{"formula": "O2 Sn1", "sg": "P41212", "case": "pressurized to 6 GPa", "xc": "GGA-PBEsol", "enthalpy with the P6222 phase taken as zero [meV per atom]": -839.8}
{"formula": "O2 Si1", "sg": "P41212", "case": "pressurized to 5 GPa", "xc": "GGA-PBEsol", "remark": "doubtful: it includes the strain energy of another functional's geometry", "enthalpy with the P6222 phase taken as zero [meV per atom]": -25.46}